Calculated properties

DFT (PBE) predicts that ordered PbSe0.75S0.25 (Pm-3m) (remark: doubtful: the cell and its end members may not have kept one structure) has an E_mix (ref. PbS and PbSe, both Fm-3m) of 9.107 meV/atom.